Simulation summary

Al2Ni6B in No. 225 | r²SCAN+rVV10 | shear modulus of elasticity 68 GPa | E-modulus 183 GPa
InNbTeO5(TeO3) in Pca21 | DFT-r2SCAN | shear modulus of elasticity 41 GPa | E-modulus 105 GPa
SnMgP2 in No. 122 | DFT-r2SCAN | shear modulus of elasticity 29 GPa | E-modulus 76 GPa
Al5Ru6Nb in No. 71 | DFT-r2SCAN | shear modulus of elasticity 117 GPa | E-modulus 299 GPa
AlSc3O6 in No. 146 | DFT-r2SCAN | shear modulus of elasticity 97 GPa | E-modulus 251 GPa
RuYCaSrO6 in No. 4 | DFT-r2SCAN | shear modulus of elasticity 73 GPa | E-modulus 188 GPa
B32 ZnLi | DFT-r2SCAN | shear modulus of elasticity 30 GPa | E-modulus 75 GPa
Lu2Rh9B6 in P6/mmm | DFT-r2SCAN | shear modulus of elasticity 110 GPa | E-modulus 283 GPa
GaBP2 in No. 122 | DFT-r2SCAN | shear modulus of elasticity 95 GPa | E-modulus 226 GPa
Ti3LiO6 in No. 8 | DFT-r2SCAN | shear modulus of elasticity 71 GPa | E-modulus 188 GPa
Sc8As4S3 in No. 12 | DFT-PBEsol | shear modulus of elasticity 58 GPa | E-modulus 143 GPa
Ga4GeSb2Se in I-4 | r²SCAN+rVV10 | shear modulus of elasticity 35 GPa | E-modulus 88 GPa